First-principles data

[HSE06@PBE] rhombohedral AlInS3 (R3c): computed Eg = 2.3 eV
[WC] tetragonal Bi2O2S (I4/mmm): computed Eg = 0.8 eV
[HSE06@PBE] GaAlAs2 (Cm): computed Eg = 1.9 eV
[DFT-HSE06] MoSn2 (P6222) (remark: doubtful: the step to a band edge, which was taken from another method's bands, may not hold here): computed Eg = 0.8 eV